First-principles data

According to r²SCAN, the point defect Zr_Ga in IGZO (R3m) has a Bader charge of the Zr atom in charge state +1 of 2.61 e.

At the r2SCAN+rVV10 level, a top Zr atom (originally bonded to already come out onto the surface, 6.4 Å from its site, and has 6 F) carrying 4 HCOO (the surface has 4 F fewer) on fluorine-terminated m-ZrO₂(1̄11) with a F surface density of 18.0 nm⁻² (in a rebuilt form of the surface, 1.33 nm² cell) (remark: includes a rearrangement of the surface; the surface has many rebuilt forms, and lower ones may exist; the surface is metastable, as it has a lower form) shows a Zr Bader charge of 2.81 e, a sum of the Bader charges of the ligands of -2.69 e, an outward displacement Δz of the zirconium atom of -0.47 angstrom, a bond length from the Zr atom to its nearest bonded surface atom of 2.07 angstrom and a CN of Zr to the surface (remaining bonds, excluding ligands) of 2.

At the r2SCAN+rVV10 level, the added Zr atom (originally bonded to 6 F) carrying 2 acac (the surface has 2 F fewer) on β-ZrF₄(100) with one extra ZrF₄ unit (1.54 nm² cell) shows a Zr Bader charge of 2.79 e, a sum of the Bader charges of the ligands of -1.12 e, an outward displacement Δz of the zirconium atom of 0.38 angstrom, a bond length from the Zr atom to its nearest bonded surface atom of 2.07 angstrom and a CN of Zr to the surface (remaining bonds, excluding ligands) of 3.

At the r2SCAN+rVV10 level, a top Zr atom (originally bonded to 6 O) carrying 1 dmae (the surface has 1 H on its O atoms; dmae = 2-dimethylaminoethoxide) on unmodified (1̄11) face of monoclinic-phase ZrO₂ (1.33 nm² cell) shows a Zr Bader charge of 2.69 e, a sum of the Bader charges of the ligands of -0.63 e, an outward displacement Δz of the zirconium atom of 0.13 angstrom, a bond length from the Zr atom to its nearest bonded surface atom of 2.14 angstrom and a CN of Zr to the surface (remaining bonds, excluding ligands) of 6.

At the r2SCAN+rVV10 level, a top Zr atom (originally bonded to 6 F) carrying 3 Cl (the surface has 3 F fewer) on ZrF₄(1̄11) in the β phase (1.80 nm² cell) (remark: a state may be metastable) shows a Zr Bader charge of 2.66 e, a sum of the Bader charges of the ligands of -1.82 e, an outward displacement Δz of the zirconium atom of 0.22 angstrom, a bond length from the Zr atom to its nearest bonded surface atom of 2.07 angstrom and a CN of Zr to the surface (remaining bonds, excluding ligands) of 3.